Relaxed structures from a DFT study of interstitial H near the interface of amorphous HfO2 on amorphous In2O3

They can include metastable forms and reference structures, such as a clean host or a free molecule. Learned potentials proposed many of the starting structures, and made any amorphous part.

A periodic cell (HHf80In104O316, net moment 1 μB), relaxed in HSE06:
501
Lattice="11 11 0 -11 11 0 0 0 26.2338" pbc="T T T"
O -0.127 9.494 0.026
O -0.127 20.493 0.027
Hf -3.283 8.115 0.246
Hf 7.716 8.115 0.246
O -1.481 7.165 0.3
O -5.212 9.458 0.295
O 5.786 9.458 0.297
O -1.482 18.164 0.301
O -0.003 4.536 0.397
Hf -5.442 5.512 0.353
O -0.004 15.536 0.402
Hf -5.437 16.512 0.355
O 3.864 6.457 0.531
O 3.861 17.459 0.531
In 1.788 5.675 0.581
In -1.168 11.23 0.642
In 9.832 11.23 0.642
O -9.956 11.85 0.575
O 1.043 11.85 0.577
In 1.787 16.675 0.586
O -3.263 11.843 0.744
O 7.736 11.843 0.744
O 2.715 3.669 0.996
O 2.713 14.669 0.998
O -8.26 9.706 1.105
O 2.738 9.708 1.105
In 0.759 2.898 1.424
In -6.768 8.31 1.385
In 4.228 8.31 1.383
In -5.27 11.347 1.405
In 5.729 11.348 1.405
In 0.759 13.898 1.428
O -4.5 7.13 1.629
O 6.505 7.126 1.63
O -7.215 12.284 1.613
O 3.783 12.285 1.613
O -2.359 9.324 1.703
O 8.64 9.324 1.703
O -1.101 1.959 1.921
In -0.278 8.318 1.911
O -1.101 12.958 1.924
In -0.279 19.318 1.912
In -3.056 13.858 2.044
In 7.943 13.857 2.041
O 1.498 7.22 2.07
O -5.422 15.615 2.127
O 5.574 15.617 2.125
O 1.495 18.22 2.074
In -8.895 11.161 2.455
In 2.105 11.161 2.458
O -4.879 13.024 2.632
O 6.119 13.026 2.632
In -6.794 14.079 2.702
In 4.203 14.079 2.704
O -2.697 4.732 2.947
O 1.003 4.738 2.894
O 1.004 15.739 2.901
O -2.696 15.73 2.959
O 0.219 10.15 3.07
O 0.219 21.15 3.069
O 1.352 1.953 3.296
O -5.356 10.224 3.26
O 5.642 10.227 3.262
O 1.352 12.953 3.299
In -4.406 5.907 3.434
O -6.813 7.602 3.366
O 4.189 7.604 3.365
In -3.525 9.225 3.37
In 7.472 9.227 3.369
In -4.407 16.908 3.437
In -0.838 5.324 3.618
In -0.837 16.324 3.625
In 2.355 6.462 3.785
O -0.927 7.43 3.757
In 2.353 17.461 3.789
O -0.928 18.429 3.759
In -0.72 1.471 3.951
In -0.72 12.468 3.954
O -2.752 13.05 4.123
O 8.247 13.051 4.12
O 3.492 4.526 4.165
O 3.49 15.523 4.168
O -3.79 7.567 4.46
O 7.209 7.57 4.461
O -8.339 10.583 4.517
O 2.66 10.584 4.523
In -4.659 11.983 4.578
In 6.338 11.984 4.578
In 1.587 3.614 4.652
O -6.638 13.035 4.655
O 4.36 13.032 4.657
In 1.586 14.613 4.66
O -0.552 3.436 4.803
O -0.554 14.434 4.804
In -6.797 9.079 4.857
In 4.204 9.079 4.86
In 0.781 9.589 5.035
O -3.108 10.473 4.957
O 7.888 10.474 4.957
In 0.782 20.593 5.034
O 2.228 8.054 5.288
O 2.224 19.054 5.291
O -4.579 5.012 5.407
O -4.577 16.017 5.411
In -2.701 3.574 5.575
O 1.286 5.592 5.558
In -2.024 7.506 5.644
In -2.696 14.577 5.577
O 1.288 16.59 5.568
In -2.025 18.508 5.642
O -0.303 0.468 5.693
O -1.779 5.478 5.657
O -0.299 11.469 5.698
O -1.772 16.48 5.668
In -6.205 14.747 5.814
In 4.794 14.744 5.814
In -7.797 11.894 6.133
In 3.201 11.891 6.143
O -5.927 10.709 6.169
O 5.069 10.708 6.177
O -4.317 13.398 6.242
O 6.683 13.391 6.243
O 1.818 2.539 6.414
O 1.82 13.542 6.425
O -0.647 8.9 6.456
O -0.646 19.902 6.458
O -6.373 7.942 6.626
O 4.628 7.942 6.631
In -2.007 10.543 6.674
In 8.987 10.545 6.674
In -0.234 4.929 6.981
In 2.613 6.737 6.98
In -0.23 15.939 6.999
In 2.616 17.74 6.986
In -4.985 6.357 7.14
In 6.017 6.359 7.145
O 4.177 5.234 7.214
O -3.41 7.861 7.166
O 7.597 7.857 7.168
O 4.176 16.233 7.212
O -1.367 3.112 7.441
In 0.335 1.582 7.53
In 0.337 12.58 7.539
O -6.796 13.373 7.463
O 4.206 13.372 7.464
O -1.359 14.12 7.45
O -9.114 10.914 7.618
O 1.888 10.915 7.638
In -5.288 9.352 7.872
In 5.704 9.353 7.882
In -5.011 12.382 7.887
In 5.987 12.377 7.891
O 1.559 5.008 8.122
O -3.603 10.773 8.066
O 7.395 10.767 8.072
O 1.564 16.015 8.139
O -0.944 6.422 8.275
O -0.93 17.433 8.296
O -0.875 11.106 8.397
O 10.122 11.108 8.392
O 1.657 7.687 8.538
O 1.665 18.694 8.547
In 2.968 3.625 8.558
O -3.73 5.148 8.601
In 0.393 9.298 8.602
In 2.965 14.618 8.557
O -3.727 16.149 8.609
In 0.39 20.3 8.584
O -6.294 10.966 9.005
O 4.703 10.968 9.018
In -2.729 7.17 9.065
O -5.052 7.674 9.095
O 5.957 7.675 9.1
In -2.724 18.173 9.068
O 1.513 2.171 9.362
In -2.299 3.497 9.352
O 1.51 13.17 9.372
In -2.293 14.508 9.358
In -8.329 11.359 9.6
In 2.665 11.351 9.629
O -4.388 13.377 9.616
O 6.615 13.377 9.614
In 0.665 6.063 9.672
O -1.435 8.865 9.672
In 0.682 17.075 9.693
O -1.421 19.864 9.681
O -0.557 4.358 9.995
In -2.382 10.8 9.991
In 8.621 10.798 9.997
O -0.552 15.375 10.01
O 4.053 4.224 10.169
O 4.053 15.224 10.164
In -4.959 15.478 10.186
In 6.041 15.478 10.178
O -9.61 9.974 10.425
O 1.396 9.95 10.451
O -1.681 1.803 10.627
O -1.68 12.807 10.625
O -4.311 10.002 10.817
O 6.688 10.005 10.829
In -5.401 11.797 10.864
In 5.596 11.804 10.875
In 0.367 2.899 11.092
In 0.366 13.904 11.094
O -3.07 7.3 11.158
In -5.312 8.001 11.153
In 5.694 7.998 11.159
O -3.056 18.302 11.16
O -3.173 4.252 11.31
O -7.416 7.438 11.265
O 3.598 7.432 11.252
O -7.372 12.127 11.326
O 3.628 12.149 11.336
O -3.17 15.249 11.311
O 0.423 7.158 11.386
O 0.474 18.161 11.429
O 1.67 4.735 11.519
O 1.678 15.742 11.541
O -5.257 5.901 11.716
O 5.747 5.897 11.73
In -1.317 8.273 11.793
In -1.295 19.272 11.796
In 1.995 8.547 11.882
In 3.663 16.425 11.949
In 2.006 19.601 11.856
In 3.651 5.429 11.957
O -1.956 10.285 12.056
O 9.048 10.28 12.061
In -2.716 13.573 12.429
In 8.288 13.581 12.43
O -4.251 12.164 12.495
O 6.757 12.17 12.5
O 0.986 1.615 12.732
In -3.324 5.872 12.72
O 0.979 12.608 12.722
In -3.311 16.873 12.715
O -0.757 3.689 12.869
In 0.232 5.519 12.92
O -0.758 14.687 12.872
In 0.236 16.515 12.937
In -7.927 13.209 13.023
In 3.062 13.228 13.039
O -6.578 14.716 13.112
O 4.438 14.714 13.11
O -5.174 8.691 13.169
O 5.841 8.681 13.177
In -3.795 10.249 13.226
In 7.21 10.247 13.224
O 0.178 9.05 13.288
In -0.482 11.012 13.293
In 10.502 11.005 13.323
O 0.208 20.063 13.279
O -1.49 6.79 13.378
O -1.481 17.798 13.377
O -7.89 9.103 13.54
O 3.133 9.138 13.532
H 1.825 6.936 13.577
O -1.714 12.565 14.004
O 9.289 12.576 14.008
O 1.586 3.982 14.242
O 4.066 6.08 14.205
O -3.81 14.442 14.156
O 7.197 14.467 14.165
O 1.597 14.95 14.236
O 3.983 17.098 14.156
Hf 0.135 2.677 14.598
O -4.262 6.004 14.56
O -7.343 12.019 14.604
O 3.658 12.032 14.612
Hf 0.128 13.669 14.596
O -4.194 16.973 14.576
Hf -6.491 8.11 14.699
Hf 4.514 8.121 14.709
O -2.29 9.287 14.68
O 8.743 9.29 14.682
O 0.791 17.455 14.721
O 0.734 6.428 14.8
In -8.75 10.442 14.833
In 2.255 10.453 14.834
Hf -5.579 15.331 14.789
Hf 5.407 15.329 14.793
O 0.52 0.564 15.12
Hf -0.589 8.072 15.125
O 6.909 11.356 15.149
O 0.517 11.564 15.111
Hf -0.551 19.037 15.114
O -4.1 11.357 15.153
Hf 2.467 5.493 15.524
Hf 2.435 16.518 15.513
Hf -3.054 13.21 15.611
Hf 7.947 13.215 15.609
O -1.315 3.64 15.653
O 1.186 8.859 15.706
O -1.317 14.635 15.65
O 1.197 19.85 15.72
O -4.847 8.411 15.824
O 6.158 8.397 15.825
O 3.612 3.864 15.934
O 3.605 14.879 15.931
O -7.138 9.77 16.072
O 3.865 9.774 16.076
Hf -6.066 11.633 16.197
Hf 4.937 11.633 16.199
O -1.778 6.539 16.261
O 3.312 7.219 16.302
O -5.087 13.606 16.266
O 5.909 13.609 16.26
O -1.748 17.54 16.271
O 3.331 18.208 16.313
Hf -3.853 6.841 16.431
Hf -3.835 17.835 16.43
Hf -2.923 10.082 16.488
Hf 8.099 10.084 16.484
O 0.906 2.457 16.6
O -1.851 11.83 16.587
O 9.152 11.84 16.587
O 0.902 13.46 16.599
O -5.287 5.359 16.688
O -5.283 16.36 16.686
O -0.972 9.349 16.892
O -0.948 20.377 16.905
Hf -1.606 4.75 17.283
Hf -1.6 15.745 17.285
Hf 0.099 0.778 17.396
O 1.771 5.069 17.368
Hf 2.249 8.539 17.377
Hf 0.096 11.791 17.397
O 1.748 16.071 17.365
Hf 2.269 19.539 17.383
O -2.961 3.246 17.465
O -4.75 10.717 17.479
O 6.259 10.716 17.473
O -2.958 14.243 17.465
O -7.329 12.177 17.632
O 3.67 12.175 17.63
Hf 2.581 14.142 17.642
Hf 2.581 3.129 17.653
O 7.834 8.379 17.746
O -3.186 8.377 17.753
O -9.473 10.429 17.878
O 1.511 10.431 17.872
Hf -4.755 14.995 17.991
Hf 6.243 14.995 17.993
O 0.654 7.495 18.135
O 0.666 18.498 18.137
O -3.356 5.622 18.242
O -3.349 16.621 18.238
O -6.591 14.449 18.562
O 4.407 14.448 18.559
O -0.379 4.456 18.773
Hf -1.095 8.615 18.814
O -2.514 10.372 18.82
O 8.488 10.374 18.823
O -0.384 15.453 18.781
Hf -1.085 19.617 18.812
O 1.51 1.685 18.949
O 1.509 12.687 18.945
O -0.902 1.545 19.044
O -0.904 12.547 19.045
Hf -4.426 9.671 19.123
Hf 6.579 9.669 19.116
O -7.817 9.056 19.19
O 3.172 9.056 19.18
Hf 1.211 5.831 19.365
O -5.16 7.841 19.392
O 5.844 7.839 19.379
Hf -8.07 11.158 19.377
Hf 2.928 11.158 19.37
Hf 1.21 16.831 19.364
O 2.14 3.9 19.635
O 3.137 6.301 19.575
O 2.14 14.902 19.631
O 3.136 17.299 19.571
O -1.962 7.198 19.913
O -6.025 10.715 19.923
O 4.973 10.705 19.921
O -1.961 18.201 19.913
Hf 0.248 2.927 20.13
Hf 0.25 13.927 20.131
O -4.855 15.457 20.082
O 6.142 15.454 20.083
Hf -3.859 6.391 20.226
Hf -3.856 17.393 20.225
O -0.501 9.884 20.251
O -0.497 20.886 20.253
Hf -2.042 11.578 20.437
Hf 8.959 11.578 20.436
Hf -6.978 7.685 20.515
Hf 4.024 7.693 20.507
Hf -6.894 14.653 20.531
Hf 4.104 14.65 20.529
O 0.489 7.409 20.649
O -3.777 12.781 20.62
O 7.221 12.779 20.618
O 0.49 18.41 20.65
O -7.324 12.691 20.793
O 3.678 12.686 20.787
O -3.799 10.222 21.062
O 7.199 10.22 21.061
O 0.288 4.895 21.176
O -9.066 10.736 21.216
O 1.931 10.738 21.213
O 0.29 15.895 21.178
O -1.391 2.45 21.346
O -2.568 5.118 21.294
O -1.389 13.449 21.348
O -2.566 16.119 21.293
O -5.529 6.649 21.507
O 5.472 6.659 21.502
Hf -5.356 11.757 21.547
Hf 5.643 11.752 21.543
Hf 0.844 9.083 21.736
Hf 0.844 20.082 21.739
Hf -1.096 6.516 21.847
Hf -3.555 14.481 21.844
Hf 7.443 14.479 21.844
Hf -1.095 17.517 21.846
O 1.108 2.456 21.989
O 3.208 4.698 21.981
O -3.2 7.56 22.026
O 2.776 8.069 22.043
O 1.111 13.457 21.989
O 3.208 15.696 21.979
O -3.198 18.56 22.026
O 2.776 19.066 22.049
O -5.616 13.836 22.148
O 5.382 13.834 22.147
O -1.663 11.091 22.384
O 9.336 11.091 22.383
O -0.99 8.496 22.651
O -6.731 10.925 22.745
O 4.268 10.925 22.744
O -0.99 19.497 22.651
Hf -8.506 12.062 22.814
Hf 2.493 12.061 22.813
Hf -2.953 9.534 22.896
Hf 8.047 9.535 22.896
Hf 1.33 4.431 23.006
Hf 1.33 15.432 23.007
O -4.549 4.779 23.195
O 0.679 6.445 23.177
O -4.551 15.783 23.191
O 0.68 17.446 23.178
Hf -0.755 1.756 23.284
Hf -0.755 12.756 23.286
Hf -4.55 6.802 23.386
Hf 6.447 6.805 23.384
O -4.209 11.3 23.527
O 6.79 11.3 23.526
O 8.221 13.748 23.512
O -2.78 13.751 23.514
O -4.853 8.831 23.637
O 6.147 8.833 23.637
Hf -6.567 15.392 23.632
Hf 4.434 15.389 23.631
O 1.137 9.015 23.835
O -10.16 11.577 23.823
O 0.84 11.577 23.824
O -7.986 13.809 23.822
O 3.015 13.807 23.822
O 1.137 20.014 23.838
O -1.731 6.238 23.928
O -1.729 17.237 23.929
O -0.227 3.622 23.991
O 4.537 6.435 23.964
Hf 2.598 7.299 24.011
O -0.225 14.621 23.994
O 4.54 17.432 23.969
Hf 2.599 18.297 24.015
O 2.502 5.21 24.494
O 2.503 16.208 24.494
Hf -5.979 10.293 24.554
Hf 5.021 10.295 24.553
Hf -0.537 7.85 24.704
Hf -0.537 18.85 24.705
O -2.433 8.975 24.809
O 8.567 8.975 24.809
O -7.505 8.921 24.922
O 3.494 8.921 24.921
O -7.846 11.443 24.879
O 3.154 11.443 24.88
O -1.621 12.093 25.023
O 9.38 12.092 25.023
Hf -3.545 12.737 25.108
Hf 7.455 12.736 25.107
In -1.573 4.68 25.31
In -1.571 15.681 25.311
O -4.125 6.554 25.413
O -4.127 17.556 25.411
Hf -9.24 10.127 25.539
Hf 1.76 10.126 25.538
O -6.01 14.894 25.525
O 4.988 14.893 25.526
O 1.252 7.313 25.602
O -5.499 12.116 25.598
O 5.501 12.115 25.598
O 1.251 18.31 25.605
In -7.431 13.247 25.889
In 3.568 13.247 25.89
O -3.115 3.545 26.181
O -3.115 14.547 26.184

A periodic cell (HHf80In104O316, charge -1), relaxed in HSE06:
501
Lattice="11 11 0 -11 11 0 0 0 26.2338" pbc="T T T"
O -0.132 20.514 0.04
O -0.127 9.51 0.053
Hf 7.7 8.154 0.245
Hf -5.485 5.541 0.338
O -1.494 7.202 0.336
Hf -3.293 8.151 0.272
O -5.236 9.497 0.31
O 5.801 9.48 0.282
O -1.5 18.187 0.31
O -0.004 4.573 0.407
O -0.026 15.526 0.404
Hf -5.457 16.534 0.361
In 1.784 5.717 0.608
O 3.863 6.5 0.571
In -1.179 11.243 0.633
In 9.822 11.252 0.627
O 1.05 11.839 0.591
O -9.953 11.875 0.566
In 1.746 16.685 0.631
O 3.818 17.481 0.569
O -3.273 11.86 0.741
O 7.727 11.867 0.741
O 2.716 3.698 1.001
O 2.698 14.68 0.998
O -8.272 9.722 1.107
O 2.781 9.691 1.134
In 0.759 2.926 1.426
In -6.769 8.338 1.398
In -5.275 11.373 1.418
In 5.722 11.368 1.394
In 0.753 13.889 1.429
In 4.309 8.329 1.475
O -4.525 7.171 1.647
O -7.222 12.304 1.622
O 3.774 12.296 1.605
O 6.483 7.188 1.666
O 8.642 9.346 1.702
O -2.363 9.358 1.728
O -1.093 1.975 1.897
In -0.289 8.339 1.95
O -1.102 12.955 1.924
In -0.302 19.34 1.923
In -3.048 13.876 2.049
In 7.942 13.856 2.034
O 1.484 7.236 2.118
O -5.434 15.646 2.133
O 5.57 15.641 2.103
O 1.468 18.243 2.106
In -8.89 11.172 2.458
In 2.12 11.154 2.474
O 6.103 13.045 2.628
O -4.88 13.058 2.63
In -6.801 14.098 2.706
In 4.189 14.113 2.677
O 1.007 4.736 2.885
O 0.998 15.742 2.879
O -2.708 4.706 3.015
O -2.705 15.742 2.983
O 0.236 10.143 3.116
O 0.221 21.165 3.084
O 5.646 10.192 3.2
O 1.355 1.955 3.288
O -5.337 10.25 3.274
O 1.349 12.946 3.302
In -4.413 5.929 3.422
O -6.808 7.632 3.376
O 4.217 7.597 3.447
In -3.516 9.233 3.401
In 7.474 9.193 3.364
In -4.42 16.92 3.454
In -0.824 5.325 3.631
In -0.832 16.328 3.634
In 2.368 6.474 3.815
O -0.966 7.419 3.763
In 2.368 17.477 3.796
O -0.969 18.43 3.755
In -0.712 1.433 3.92
In -0.714 12.451 3.956
O -2.745 13.04 4.11
O 8.254 12.993 4.072
O 3.478 15.583 4.149
O 3.482 4.531 4.177
O -3.796 7.575 4.485
O 7.193 7.566 4.51
O -8.314 10.568 4.505
O 2.686 10.554 4.509
In 6.322 11.969 4.533
In -4.651 11.992 4.567
O -6.637 13.038 4.646
O 4.289 13.099 4.596
In 1.596 14.617 4.644
In 1.573 3.613 4.651
O -0.565 3.413 4.76
O -0.55 14.433 4.778
In -6.769 9.08 4.886
O 7.917 10.452 4.918
In 4.263 9.088 4.952
O -3.105 10.477 4.988
In 0.817 20.582 5.04
In 0.827 9.604 5.096
O 2.255 19.043 5.319
O -4.59 5.035 5.374
O 2.274 8.044 5.353
O -4.577 16.01 5.413
In -2.708 3.561 5.482
O 1.229 5.59 5.538
In -2.687 14.568 5.57
O 1.27 16.585 5.56
O -0.28 0.438 5.668
O -1.783 5.453 5.678
In -2.019 7.482 5.662
O -0.308 11.448 5.701
O -1.76 16.465 5.698
In -2.024 18.49 5.658
In -6.208 14.743 5.812
In 4.794 14.757 5.785
O 5.115 10.847 6.049
In -7.787 11.885 6.119
In 3.203 11.914 6.083
O -5.904 10.726 6.182
O -4.312 13.395 6.222
O 6.658 13.428 6.16
O 1.815 2.504 6.386
O 1.8 13.539 6.415
O -0.633 8.87 6.475
O -0.613 19.858 6.45
In 9.022 10.513 6.626
O -6.335 7.95 6.655
O 4.745 8.047 6.732
In -2.004 10.517 6.7
In -0.275 4.863 7.015
In 2.583 6.686 6.989
In -0.205 15.872 7.006
In 2.625 17.695 6.989
In -4.962 6.336 7.113
In 6.027 6.349 7.131
O 4.175 5.257 7.176
O -3.395 7.83 7.195
O 7.645 7.834 7.244
O 4.202 16.231 7.205
O -1.397 3.013 7.36
O 4.216 13.364 7.418
O -1.338 14.039 7.406
In 0.347 1.522 7.495
O 1.893 10.867 7.536
In 0.353 12.514 7.536
O -6.789 13.369 7.45
O -9.09 10.855 7.577
In 5.974 12.287 7.735
In -5.009 12.337 7.833
In -5.265 9.317 7.919
O 7.447 10.761 7.992
O 1.572 4.942 8.065
In 5.889 9.226 8.149
O -3.599 10.733 8.1
O 1.611 15.964 8.116
O -0.935 6.421 8.284
O -0.858 17.359 8.329
O -0.857 11.032 8.415
O 10.168 11.022 8.37
In 2.972 14.541 8.549
O -3.626 16.035 8.537
In 2.971 3.577 8.582
O -3.741 5.105 8.576
O 1.656 7.618 8.555
In 0.339 9.187 8.605
O 1.712 18.63 8.573
In 0.409 20.207 8.566
O 4.694 10.892 8.868
O -6.298 10.943 8.989
In -2.744 7.089 9.098
O 5.975 7.359 9.146
In -2.672 18.014 9.086
O -5.002 7.651 9.159
O 1.528 2.092 9.305
In -2.34 3.341 9.269
In -2.248 14.39 9.322
O 1.563 13.067 9.361
In 2.678 11.225 9.531
O 6.627 13.277 9.504
In -8.332 11.284 9.579
O -4.375 13.346 9.553
In 0.679 5.953 9.651
O -1.487 8.828 9.726
In 0.746 16.968 9.719
O -1.394 19.774 9.672
O -0.556 4.202 9.784
In 8.657 10.684 9.945
O -0.46 15.203 9.921
O 4.14 4.191 10.12
In -2.398 10.74 10.055
In 6.05 15.392 10.142
In -4.881 15.489 10.128
O 4.069 15.11 10.168
O 6.657 9.769 10.377
O -9.589 9.894 10.415
O 1.416 9.85 10.385
O -1.692 12.691 10.611
O 9.307 12.665 10.583
In 5.664 11.604 10.706
In -5.43 11.872 10.795
O -4.375 10.024 10.867
In 0.354 2.797 10.986
In 0.46 13.822 11.117
O -3.15 4.121 11.238
O -3.043 7.175 11.221
In -5.287 7.901 11.215
In 5.755 7.861 11.2
O 3.722 11.919 11.239
O -3.098 15.186 11.239
O -3.015 18.167 11.177
O 1.709 4.624 11.295
O 0.431 7.087 11.327
O 3.634 7.367 11.297
O -7.401 12.156 11.283
O 3.614 18.356 11.302
O 0.491 18.101 11.423
O 1.701 15.727 11.482
O -5.225 5.784 11.729
In -1.309 8.195 11.797
O -5.201 16.788 11.782
In -1.283 19.187 11.762
In 3.676 5.348 11.898
In 1.986 8.482 11.856
In 3.684 16.337 11.943
In 2.028 19.53 11.863
O 8.946 10.145 12.074
O -2.095 10.153 12.232
In 8.236 13.426 12.35
O 6.751 11.95 12.374
In -2.657 13.511 12.38
O -4.338 12.267 12.466
O 0.952 1.47 12.64
O -0.672 3.631 12.7
In -3.269 5.675 12.736
In -3.231 16.709 12.743
In 0.412 5.418 12.849
O 1.208 12.752 12.781
O -0.748 14.631 12.815
In 3.268 13.013 12.918
In 0.298 16.441 12.946
In -7.934 13.211 13.009
In -4.026 10.329 13.136
O -6.559 14.713 13.115
O 4.381 14.674 13.124
O -5.19 8.643 13.21
O 5.849 8.718 13.152
O 0.199 20.029 13.231
O 0.157 8.886 13.254
In 10.489 10.941 13.256
O -1.366 6.625 13.374
In 7.257 10.205 13.435
O -1.429 17.735 13.386
H 1.903 6.405 13.461
O 3.078 9.054 13.536
O -7.911 9.057 13.565
In -0.883 10.618 13.853
O 9.274 12.495 13.919
O -1.692 12.542 13.99
O 7.129 14.412 13.993
O 1.724 3.779 14.059
O -3.744 14.528 14.072
O 4.176 6.068 14.228
O 4.076 17.062 14.224
O 1.449 15.115 14.323
Hf 0.158 2.586 14.433
O -4.113 5.931 14.593
O 3.727 11.922 14.6
O -7.334 11.985 14.56
Hf 0.198 13.6 14.552
O -4.092 17.007 14.593
O 0.944 17.584 14.591
Hf 4.507 8.096 14.707
Hf -6.491 8.085 14.782
In -8.765 10.423 14.823
In 2.23 10.383 14.835
Hf -5.543 15.389 14.759
Hf 5.417 15.352 14.793
O 8.823 9.3 14.852
Hf -0.549 7.686 15.028
O -2.044 9.172 14.992
Hf -0.507 18.932 15.009
O 0.54 0.597 15.123
O -4.035 11.32 15.113
O 0.522 11.48 15.11
O -1.33 3.666 15.239
O 6.936 11.391 15.187
O 0.388 5.83 15.287
Hf 2.45 5.482 15.388
Hf 2.452 16.51 15.523
Hf -3.039 13.264 15.55
Hf 8 13.414 15.585
O -1.291 14.623 15.61
O 1.05 8.695 15.689
O 6.114 8.375 15.841
O 1.077 19.907 15.771
O 3.572 3.935 15.943
O -4.872 8.3 15.909
O 3.595 14.843 15.903
O 3.818 9.722 16.085
O -7.153 9.789 16.081
O 3.224 7.183 16.234
Hf -6.077 11.67 16.178
Hf 4.979 11.662 16.203
O -5.094 13.645 16.175
O 6.006 13.635 16.3
O -1.654 17.558 16.255
O 3.264 18.258 16.318
O -1.721 6.539 16.398
Hf -3.778 17.891 16.426
Hf -3.787 6.791 16.519
O 0.975 13.405 16.543
O 0.67 2.704 16.566
O -5.309 5.335 16.629
Hf -2.84 10.174 16.643
Hf 8.17 10.245 16.603
O -1.835 11.955 16.55
O 9.112 12.063 16.613
O -5.261 16.411 16.662
Hf -0.728 4.757 16.787
O -2.777 3.74 17.198
Hf -1.575 15.733 17.236
O -0.848 20.856 17.218
O 1.617 5.07 17.331
O -0.828 9.825 17.317
Hf 0.054 0.799 17.4
Hf 2.233 8.536 17.353
O -4.784 10.725 17.433
O -2.988 14.286 17.411
O 1.738 16.084 17.357
Hf 2.248 19.605 17.398
O 6.227 10.672 17.471
Hf 0.097 11.74 17.453
Hf 2.537 3.189 17.648
O -7.345 12.271 17.576
Hf 2.615 14.131 17.624
O 7.976 8.441 17.707
O 3.745 12.228 17.653
O -3.054 8.451 17.79
O -9.382 10.526 17.838
O 1.68 10.474 17.758
Hf -4.765 15.054 17.969
Hf 6.369 15.103 18.01
O 0.638 18.552 18.137
O 0.623 7.511 18.167
O -3.324 16.658 18.217
O -3.76 5.905 18.398
O -6.632 14.544 18.531
O 4.453 14.565 18.531
O -0.404 4.501 18.789
O -0.39 15.452 18.756
O 1.468 1.758 18.868
Hf -1.055 8.618 18.92
O 8.362 10.489 18.878
O -2.682 10.561 18.881
Hf -1.037 19.669 18.874
O 1.515 12.667 18.954
O -0.92 1.551 19.077
Hf 6.538 9.681 19.147
O -0.904 12.568 19.073
O 3.158 9.029 19.165
O -7.828 9.121 19.214
Hf -4.502 9.77 19.164
O 5.847 7.824 19.333
Hf 2.947 11.155 19.348
Hf 1.199 16.846 19.339
Hf 1.152 5.862 19.414
Hf -8.094 11.229 19.364
O -5.202 7.972 19.525
O 2.107 3.938 19.635
O 3.11 6.293 19.578
O 2.146 14.912 19.606
O 3.097 17.359 19.559
O 4.953 10.683 19.947
O -6.053 10.887 19.88
O -1.992 18.257 19.939
O -2.04 7.265 20.031
Hf 0.18 2.992 20.105
Hf 0.259 13.942 20.119
O -4.867 15.501 20.055
O 6.163 15.42 20.184
Hf -3.857 17.418 20.22
Hf -3.93 6.443 20.311
O -0.553 9.948 20.323
O -0.539 20.947 20.309
Hf -7.025 7.726 20.543
Hf 4.003 7.694 20.5
Hf -2.078 11.646 20.471
Hf 8.916 11.628 20.467
Hf -6.93 14.734 20.512
Hf 4.126 14.659 20.503
O 0.423 7.49 20.644
O 7.183 12.805 20.632
O 0.454 18.489 20.628
O -3.802 12.85 20.66
O 3.71 12.699 20.759
O -7.384 12.782 20.801
O 7.155 10.229 21.105
O -3.898 10.28 21.13
O 0.293 15.944 21.143
O 0.258 4.958 21.194
O -9.089 10.786 21.195
O 1.938 10.751 21.197
O -2.57 16.153 21.299
O -1.439 2.513 21.352
O -2.597 5.174 21.372
O -1.39 13.502 21.361
O 5.469 6.695 21.499
O -5.612 6.684 21.574
Hf -5.394 11.836 21.563
Hf 5.626 11.773 21.57
Hf 0.826 9.133 21.777
Hf -1.11 17.564 21.846
Hf 0.828 20.132 21.771
Hf -1.151 6.574 21.885
Hf -3.568 14.533 21.869
Hf 7.409 14.522 21.856
O 1.063 2.511 21.983
O 3.179 4.756 21.983
O 2.753 8.085 22.029
O 1.119 13.492 21.973
O 3.21 15.704 21.961
O -3.208 18.586 22.049
O -3.244 7.625 22.133
O -5.651 13.909 22.149
O 2.738 19.115 22.081
O 5.361 13.836 22.208
O -1.728 11.148 22.424
O 9.298 11.141 22.412
O -1.012 8.553 22.7
O -6.761 10.973 22.741
O -1.008 19.535 22.668
O 4.245 10.94 22.755
Hf -8.54 12.121 22.796
Hf 2.475 12.08 22.811
Hf -3 9.583 22.938
Hf 8.031 9.567 22.909
Hf 1.303 4.476 23.013
Hf 1.322 15.466 22.977
O -4.58 4.822 23.22
O 0.677 6.498 23.181
O -4.564 15.821 23.21
O 0.669 17.484 23.155
Hf -0.781 1.809 23.282
Hf -0.768 12.793 23.289
Hf -4.606 6.846 23.438
Hf 6.432 6.839 23.394
O 6.77 11.328 23.542
O -2.796 13.801 23.535
O 8.205 13.788 23.534
Hf 4.41 4.426 23.629
O -4.249 11.357 23.573
Hf 4.409 15.4 23.627
O -4.892 8.878 23.698
O 6.14 8.86 23.655
O -10.186 11.605 23.794
O 0.812 11.595 23.779
O 2.998 13.815 23.828
O -8.013 13.852 23.82
O 1.14 9.046 23.858
O -1.739 17.266 23.938
O 1.108 20.037 23.871
O -0.242 3.664 24.007
O -1.72 6.283 23.979
O 4.519 6.467 23.96
Hf 2.582 7.324 24.011
O -0.232 14.663 23.974
Hf 2.568 18.316 24.043
O 4.507 17.449 24.054
O 2.484 5.244 24.505
O 2.475 16.22 24.472
Hf -6.012 10.348 24.57
Hf 5.005 10.314 24.563
Hf -0.55 7.895 24.734
Hf -0.558 18.875 24.721
O 8.56 9.014 24.828
O 3.497 8.935 24.917
O -7.535 8.958 24.931
O -2.449 9.034 24.855
O 3.122 11.449 24.89
O -7.872 11.49 24.875
O 9.369 12.129 25.025
O -1.623 12.155 25.042
Hf -3.563 12.772 25.123
Hf 7.438 12.764 25.106
In -1.585 4.709 25.332
In -1.582 15.695 25.305
O -4.131 6.583 25.444
O -4.148 17.589 25.43
Hf -9.252 10.168 25.547
O -6.031 14.933 25.523
O 4.962 14.911 25.532
O 1.254 7.36 25.627
Hf 1.785 10.102 25.59
O 5.48 12.141 25.6
O -5.525 12.165 25.626
O 1.216 18.294 25.617
In -7.447 13.28 25.895
In 3.549 13.257 25.886
O -3.124 3.57 26.196
O -3.135 14.584 26.201
